First-principles data

RPBE//r2SCAN+rVV10 run on O-substituted ZrN(100) (2.4 N per nm² replaced, starting from the bare surface), reaction N(surface) + H2O(g) + 1/2 H2(g) → O(surface) + NH3(g), surface area of 0.84 nm² per cell (remark: not checked against measurements) finished: mean energy change of the reaction on going from zero to this coverage = -0.27 eV, mean ΔE_rxn from 1.2 nm⁻² up to this coverage = -0.21 eV
HSE06//r2SCAN+rVV10 run on initially bare tetragonal SrTiO3(001), TiO2-ended, after replacing 0.8 O per nm² by 2 F each, reaction O(surface) + F2(g) → 2 F(surface) + 1/2 O2(g), 1.21 nm² cell (remark: not checked against measurements) finished: mean energy change of the reaction on going from zero to this coverage = -5.66 eV
rev-vdW-DF2//r2SCAN+rVV10 run on H/β-Si3N4(10-10) (3.0 adatoms per nm² on the initially bare surface), reaction 1/2 H2(g) → H(surface), surface area of 1.32 nm² per cell (remark: not checked against measurements; a rebuilt layer, which a real surface needn't reach) finished: mean energy change of the reaction on going from zero to this coverage = -1.56 eV, mean ΔE_rxn from 1.5 nm⁻² up to this coverage = -1.61 eV
HSE06//r2SCAN+rVV10 run on 7.5 O/nm² adsorbed on the initially bare 4H-SiC (11-20) surface, reaction O(g) → O(surface), surface area of 1.07 nm² per cell (remark: r2SCAN+rVV10 missed its lab check on metals; a rebuilt layer, which a real surface needn't reach) finished: mean energy change of the reaction on going from zero to this coverage = -6.98 eV